DFT (r2SCAN) run on LaRuIrGe2 (space group I-4m2) finished: reflectance (450 nm) = 43 %, reflectance (550 nm) = 45 %, reflectance (633 nm) = 45 %, reflectance (650 nm) = 45 %
DFT (r2SCAN) run on Ca2PdZn2P3 (space group P63/mmc) finished: reflectance (450 nm) = 35 %, reflectance (550 nm) = 30 %, reflectance (633 nm) = 33 %, reflectance (650 nm) = 32 %
DFT (r2SCAN) run on EuNi5In (space group R-3m) finished: reflectance (450 nm) = 55 %, reflectance (550 nm) = 61 %, reflectance (633 nm) = 63 %, reflectance (650 nm) = 63 %
DFT (r2SCAN) run on PrAgPb (space group P63mc) finished: reflectance (450 nm) = 48 %, reflectance (550 nm) = 54 %, reflectance (633 nm) = 56 %, reflectance (650 nm) = 57 %
r2SCAN+rVV10 run on TlSe-type In0.5Ga0.5Se (space group I4/mcm) finished: reflectance (450 nm) = 38 %, reflectance (550 nm) = 38 %, reflectance (633 nm) = 38 %, reflectance (650 nm) = 38 %
DFT (r2SCAN) run on Pd7Cu4Au (space group P-3m1) finished: reflectance (450 nm) = 54 %, reflectance (550 nm) = 60 %, reflectance (633 nm) = 64 %, reflectance (650 nm) = 65 %
DFT (r2SCAN) run on Sc3ZnN (space group R-3c) finished: reflectance (450 nm) = 45 %, reflectance (550 nm) = 45 %, reflectance (633 nm) = 45 %, reflectance (650 nm) = 45 %
DFT (r2SCAN) run on Ag2In2Bi (space group P4/mbm) finished: reflectance (450 nm) = 80 %, reflectance (550 nm) = 82 %, reflectance (633 nm) = 80 %, reflectance (650 nm) = 80 %
DFT (r2SCAN) run on Zr4Zn3 (space group I4/mmm) finished: reflectance (450 nm) = 55 %, reflectance (550 nm) = 57 %, reflectance (633 nm) = 56 %, reflectance (650 nm) = 56 %
DFT (r2SCAN) run on MgNbIrCu (space group F-43m) finished: reflectance (450 nm) = 53 %, reflectance (550 nm) = 55 %, reflectance (633 nm) = 61 %, reflectance (650 nm) = 62 %
DFT (r2SCAN) run on LaOsSi3 (space group I4mm) finished: reflectance (450 nm) = 50 %, reflectance (550 nm) = 55 %, reflectance (633 nm) = 54 %, reflectance (650 nm) = 54 %
DFT (r2SCAN) run on SrLaCu10 (space group Pmmm) finished: reflectance (450 nm) = 50 %, reflectance (550 nm) = 56 %, reflectance (633 nm) = 63 %, reflectance (650 nm) = 67 %